CuPdC in P3̄ by r²SCAN => volume 12 A^3/atom
AuCu₂Ge in P4/mmm by r²SCAN => formation energy from the elements 0.1 eV/atom
Ga5BiP4 in Pmm2 by r2SCAN+rVV10 => formation energy from the elements -0.3 eV/atom
Al₄Co₈Fe₃Zr (210) in Pm3̄m by r²SCAN => surface formation energy 2.6 J m-2